Calculated properties

Task: estimate the DFT (PBEsol) result for the (111) surface of Mn3Ir (Pm-3m) (8.2 Å film) (remark: doubtful: the cells may be in different spin or electronic states, so their differences needn't come from the stated change).
Answer: magnetic moment 0.09 μB/atom

Task: estimate the AM05 result for a thin film exposing the (11$\bar{2}$0) face of Co$_{3}$Cu (approximately 7 Å thick, {110} in cubic notation, with palladium replacing the outermost copper).
Answer: magnetic moment 1.28 μB/atom

Q: What does DFT (r2SCAN) give for the (110) surface of IrCo2Ni2Al5 (P4mm) (6.1 Å film)?
A: The magnetic moment is 0.15 μB/atom.

Q: What does DFT (r2SCAN) give for the (110) surface of Mn2CoZn (P4mm) (6.0 Å film)?
A: The magnetic moment is 2.05 μB/atom.

Task: estimate the DFT (LDA) result for Li$_{2}$N$_{2}$U (P$\bar{3}$m1).
Answer: magnetic moment 0.24 μB/atom

Task: estimate the DFT (r2SCAN) result for CsCuF$_{3}$ (P4/mbm) (remark: doubtful).
Answer: magnetic moment 0.20 μB/atom

Task: estimate the r2SCAN+SOC result for Mn2Ga2Si (P-3m1).
Answer: magnetic moment 0.98 μB/atom

Q: What does DFT (r2SCAN) give for BaMnIrAs2 (I-4m2) (remark: not the ground state)?
A: The magnetic moment is 0.63 μB/atom.

Q: What does DFT (r2SCAN) give for EuMg2Ge2 (Fmmm)?
A: The magnetic moment is 1.43 μB/atom.

Q: What does DFT (PBEsol) give for Ge$_{2}$NbNi(101) (P4/nmm) (10.1 Å thin film)?
A: The magnetic moment is 0.00 μB/atom.

Q: What does vdW-DF-cx give for Ba$_{2}$CoN$_{2}$(010) (C2/m) (11.2 Å thin film)?
A: The magnetic moment is 0.22 μB/atom.

Task: estimate the DFT (PBEsol) result for FeNiPd(100) (I4mm) (5.2 Å thin film).
Answer: magnetic moment 1.32 μB/atom

Task: estimate the DFT (r2SCAN) result for a (010) slab of barium manganese fluoride (BaMnF$_{4}$) (Cmc2$_{1}$) (15.1 Å thin film) (remark: not the ground state).
Answer: magnetic moment 0.83 μB/atom

Q: What does DFT (PBEsol) give for the (100) surface of KNa2CrO4 (I-42m) (11.5 Å film)?
A: The magnetic moment is 0.12 μB/atom.

Task: estimate the rev-vdW-DF2 result for Au$_{3}$Mn(0001) (P6$_{3}$/mmc) (11.7 Å thin film) (remark: not the ground state).
Answer: magnetic moment 1.12 μB/atom

Task: estimate the DFT (PBEsol) result for Au$_{5}$Cu$_{6}$Mn(001) (Immm) (17.8 Å thin film).
Answer: magnetic moment 0.33 μB/atom